Crystal, Case, Method, Remark, Stable charge with the Fermi level at the VBM of amorphous Si3N4 [e], Stable charge with the Fermi level at the CBM of amorphous Si3N4 [e]
N vacancy near the interface of SiO2 on Si3N4 (model 2), "interface 2, depth 4.9 Å into a-Si3N4, 3 silicon neighbors", r2SCAN meta-GGA, one site in one model; shallow levels aren't counted; its rebonding leaves an atom further out short of a bond, 3, -3